compound  space group  case  theory  result
SnSi3Ge4  P3m1  -  SevenNet-0 (machine-learned potential)  volume 24 Å³ per atom
Fe2Pt3Pd3  Cmmm  at 20 GPa  r²SCAN  theoretical bandgap energy 0.0 eV
C14 ScRu2  -  -  r²SCAN  volume 16 Å³ per atom
CdI2-type SnSe2  -  ε = +2% along [1-100], all other strain components zero  PBE+D3(BJ)  strain energy per atom 3.130 meV atom⁻¹; stress along the uniaxial loading direction (positive for tension) 1.942 GPa